time-dependent r²SCAN run on RePtBe4 in F-43m finished: position of the main maximum of −Im(1/ε) in TD-DFT = 23.5 eV
r2SCAN run on monoclinic TiGeSi in #15 finished: smallest principal value of the phonon-limited resistivity tensor at 300 K = 12.13 μΩ cm
HSE06 run on orthorhombic BaIr₂B₂ in #70 finished: calculated band gap Eg = 0.00 eV
r2SCAN run on orthorhombic YTaNb₂O₆ in #63 finished: magnetic moment = 0.00 Bohr magnetons per atom